DFT results

N on C's site near the interface of nitrided SiO2 on the polar faces of 4H-SiC, 1.4 Å into the 4H-SiC from interface 1, the Si face, (0001), of 4H-SiC against nitrided SiO2 by HISS (remark: one site in one model; shallow levels aren't counted) -> stable charge state at the VBM of 4H-SiC 1 e, stable charge q for a Fermi energy at the 4H-SiC conduction-band edge -1 e